PBEsol predicts that InGaAl2N4 (#111) (+0.5% biaxial strain in the (001) plane) has an elastic strain energy of 0.387 meV atom⁻¹ and a mean biaxial stress (tension positive) of 1.116 GPa. PBEsol predicts that KLiNb2Se4 (P-3m1) (+1% uniaxial strain along [11-20]) has an average volume per atom of 20.0 Å³/atom. r2SCAN gives Mo3Ru3P2 (#6) a density of states within about 0.2 eV of the Fermi energy of 0.672 states/eV per atom. r2SCAN gives ordered NiSi0.25Ge0.75 (#6) (+2.4% shear strain between [001] and [100]) a calculated band gap E_g of 0.00 eV.